Simulation summary

At the PBEsol level, diffusion of the Ti vacancy along the Σ11 (113)[1-10] symmetric tilt grain boundary in rock-salt TiN (remark: not checked against measurements; not relaxed in its magnetic state) shows a segregation energy of the defect from the TiN lattice interior (negative = trapped at the boundary) of -0.39 eV.